Computed values

one Fe interstitial in FSG (SiOF) with 7% F, averaged over the lowest-energy site in each cell by PBEsol on r2SCAN geometries (remark: not checked against measurements; the glass is a bond-switching model; inside a band) => (2+/3+) level relative to the valence band maximum -1.13 eV
CdTe, Ru substitutional on Cd (Ru_Cd), μ_tot(q = +1) = 1 μB, μ_tot(q = 0) = 2 μB, q = 0 in a metastable atomic configuration by DFT-r2SCAN (remark: this method missed its lab check) => (0/+) level relative to the valence band maximum 0.51 eV, (0/+) level's depth below the conduction band minimum 0.66 eV
zinc-blende BN, vacant N site (Va_N), total magnetization (μB): 0 for q = +3, 1 for q = +2 by DD-r2SCAN => (2+/3+) level relative to the valence band maximum 0.88 eV, (2+/3+) level's depth below the conduction band minimum 5.80 eV
Pb2ZrTiO6 [#160], Nb substitutional on Pb (Nb_Pb), at the 3a Wyckoff position with 9 O nearest neighbours, average distance 2.77 Å by DFT-HSE06 (remark: a lower state may be missing; less sure for a partly filled d or f shell; a charge may not be stable; the host's gap is unsure) => (+/2+) level relative to the valence band maximum 3.05 eV, (+/2+) level's depth below the conduction band minimum 0.87 eV, (0/+) level relative to the valence band maximum 3.15 eV, (0/+) level's depth below the conduction band minimum 0.76 eV
MgZnO2 [#26], Rh substitutional on Zn (Rh_Zn), chemically ordered alloy by DFT-HSE06 (remark: less sure for a partly filled d or f shell; the host's gap may be too narrow) => (+/2+) level relative to the valence band maximum 0.92 eV, (+/2+) level's depth below the conduction band minimum 2.95 eV, (0/+) level relative to the valence band maximum 2.05 eV, (0/+) level's depth below the conduction band minimum 1.82 eV
cubic Dy2O3, interstitial Ni atom (Ni_i) by r2SCAN with HSE06 band edges (remark: a lower state may be missing; less sure for a partly filled d or f shell; an unsure finite-size correction; the carriers may be the host's own; a charge may not be stable; the host's gap may be too narrow) => (3+/4+) level relative to the valence band maximum 0.33 eV, (3+/4+) level's depth below the conduction band minimum 5.12 eV
ScAl7N8 [#8], Ca substitutional on Sc (Ca_Sc), chemically ordered alloy by r2SCAN with HSE06 band edges + a polaron self-interaction correction (remark: the host's gap may be too narrow; this method missed its lab check) => (-/0) level relative to the valence band maximum 1.70 eV, (-/0) level's depth below the conduction band minimum 3.64 eV
InAl7N8 [#8], Li substitutional on In (Li_In), chemically ordered alloy by DFT-HSE06 (remark: the host's gap may be too narrow) => (0/+) level relative to the valence band maximum 0.52 eV, (0/+) level's depth below the conduction band minimum 4.02 eV, (-/0) level relative to the valence band maximum 1.12 eV, (-/0) level's depth below the conduction band minimum 3.42 eV, (2-/-) level relative to the valence band maximum 1.78 eV, (2-/-) level's depth below the conduction band minimum 2.76 eV